Computed values

InLi4F7 [#216]
functional: r²SCAN + SOC
VB spin splitting: 0.00 meV
conduction-electron spin splitting: 0.00 meV

BiY3O7 [#63]
functional: r²SCAN + SOC
VB spin splitting: 0.00 meV
linear-in-k valence-band spin-splitting parameter: 0.00 eV Å
conduction-electron spin splitting: 0.00 meV
conduction band spin splitting parameter α_c: 0.00 eV Å

C10H14CdN4O4 [#2]
functional: r²SCAN + SOC
VB spin splitting: 0.00 meV
linear-in-k valence-band spin-splitting parameter: 0.00 eV Å
conduction-electron spin splitting: 0.00 meV
conduction band spin splitting parameter α_c: 0.00 eV Å

Sn4Sr4Ba3 [#71]
functional: r²SCAN + SOC
VB spin splitting: 0.00 meV
linear-in-k valence-band spin-splitting parameter: 0.00 eV Å
conduction-electron spin splitting: 0.00 meV
conduction band spin splitting parameter α_c: 0.00 eV Å

ordered RuAs1.5P0.5 [#6]
functional: r²SCAN + SOC
VB spin splitting: 6 meV
conduction-electron spin splitting: 22 meV

SnCaN2 [#33]
functional: r²SCAN + SOC
VB spin splitting: 0.00 meV
conduction-electron spin splitting: 0.00 meV

CaHfAs2O8 [#119]
functional: r²SCAN + SOC
VB spin splitting: 0.00 meV
conduction-electron spin splitting: 0.00 meV

VAlCa2O6 [#12]
functional: r²SCAN + SOC
VB spin splitting: 0.00 meV
linear-in-k valence-band spin-splitting parameter: 0.00 eV Å
conduction-electron spin splitting: 0.00 meV
conduction band spin splitting parameter α_c: 0.00 eV Å

C15H11Cl2NO2 [#2]
functional: r²SCAN + SOC
VB spin splitting: 0.00 meV
linear-in-k valence-band spin-splitting parameter: 0.00 eV Å
conduction-electron spin splitting: 0.00 meV
conduction band spin splitting parameter α_c: 0.00 eV Å

Nb2Ac3N5S2 [#139]
functional: r²SCAN + SOC
VB spin splitting: 0.00 meV
linear-in-k valence-band spin-splitting parameter: 0.00 eV Å
conduction-electron spin splitting: 0.00 meV
conduction band spin splitting parameter α_c: 0.00 eV Å

PaPbKS4 [#74]
functional: r²SCAN + SOC
VB spin splitting: 0.00 meV
linear-in-k valence-band spin-splitting parameter: 0.00 eV Å
conduction-electron spin splitting: 0.00 meV
conduction band spin splitting parameter α_c: 0.00 eV Å

SbAsO4 [#14]
functional: r²SCAN + SOC
VB spin splitting: 0.00 meV
linear-in-k valence-band spin-splitting parameter: 0.00 eV Å
conduction-electron spin splitting: 0.00 meV
conduction band spin splitting parameter α_c: 0.00 eV Å